Simulation summary

formula; space group; system; functional; remark; result
Sc2CoIn intermetallic; P4/mmm, No. 123; -; LDA; -; "density of states within about 0.2 eV of the Fermi level 0.678 states/eV per atom; mean Fermi velocity 3.896 10⁵ m/s; largest spin moment on one atom 0.000 μB"
W3Ir2Ni; P4/mmm; -; MS-B86bl; -; density of states within about 0.2 eV of the Fermi level 0.647 states/eV per atom
Cd4SSe2Te; P4/mmm, No. 123; external pressure of 1.5 GPa; PBEsol; -; density of states within about 0.2 eV of the Fermi level 0.199 states/eV per atom
Sr2FeNbO6 (strontium iron niobium oxide); C2/m, No. 12; -; MS-PBEl; not the ground state; "density of states within about 0.2 eV of the Fermi level 0.458 states/eV per atom; spin polarisation near the Fermi level -100 %; largest spin moment on one atom 0.881 μB"
ZnSe (zinc selenide); P63/mmc, No. 194; -; r2SCAN; -; "density of states within about 0.2 eV of the Fermi level 0.076 states/eV per atom; elastic constant C11 112.5 GPa; elastic constant C12 76.52 GPa; elastic constant C13 51.58 GPa; elastic constant C33 148.4 GPa; elastic constant C44 -3.03 GPa"
TaTiCo2 intermetallic; P4/mmm, No. 123; -; PBEsol; -; "density of states within about 0.2 eV of the Fermi level 1.412 states/eV per atom; mean Fermi velocity 3.144 10⁵ m/s"
Ru4NiSi5 (ruthenium nickel silicide); C2/m, No. 12; -; HSE06; -; density of states within about 0.2 eV of the Fermi level 0.348 states/eV per atom
Ba2In7Sn intermetallic; P-4m2, No. 115; external pressure of 0.5 GPa; LDA; doubtful; density of states within about 0.2 eV of the Fermi level 0.292 states/eV per atom
Ba4Mg3Zn intermetallic; P4/mmm, No. 123; -; r2SCAN; -; density of states within about 0.2 eV of the Fermi level 0.812 states/eV per atom
Pb2Mo2NO5; P4/mmm, No. 123; -; vdW-DF3-opt1; -; density of states within about 0.2 eV of the Fermi level 0.272 states/eV per atom
Ta5Mn4Ir intermetallic; P4/mmm, No. 123; -; HSE06; -; density of states within about 0.2 eV of the Fermi level 0.401 states/eV per atom
ScIr2Cd intermetallic; Fm-3m, No. 225; lattice fixed to that of ScIr2In; r2SCAN+SOC; -; density of states within about 0.2 eV of the Fermi level 0.492 states/eV per atom
Pt2In3 intermetallic; P-3m1, No. 164; -; PBEsol; -; density of states within about 0.2 eV of the Fermi level 0.246 states/eV per atom
Fe3Co3Pd2 intermetallic; P4mm, No. 99; -; r2SCAN; -; "density of states within about 0.2 eV of the Fermi level 0.421 states/eV per atom; spin polarisation near the Fermi level -43.62 %; largest spin moment on one atom 3.289 μB"
V4C2SnGe; P-6m2, No. 187; -; HSE06; doubtful: the average over energy may be far from the value at the Fermi level itself, and can even change the other way; density of states within about 0.2 eV of the Fermi level 0.479 states/eV per atom
RuSb; Pnma; +2.4% biaxial strain in the (010) plane, other dimensions held; r2SCAN; -; "density of states within about 0.2 eV of the Fermi level 0.911 states/eV per atom; energy relative to the unstrained cell 21.83 meV/atom; mean in-plane stress, positive in tension 7.639 GPa"